DFT results

BaPbZr2O6 in P4/mmm was studied in MACE-MPA-0 (machine-learned potential), where its volume equals 15.2 Å³/atom. Ga6Se7 in P21/m, no. 11 (at 8 GPa) was studied in DFT-PBEsol, where its volume equals 18.7 Å³/atom.